Simulation summary

Task: estimate the r2SCAN on HSE06 geometries result for the complex formed by C replacing B and a vacant B site (C_{B}–Va_{B}) in BN (space group F4̄3m, no. 216) (charge 0, spin 1, about Cs symmetry).
Answer: combined contribution of all boron atoms to the net spin magnetisation -0.05 electrons, combined contribution of all carbon atoms to the net spin magnetisation 0.00 electrons and combined contribution of all nitrogen atoms to the net spin magnetisation 2.05 electrons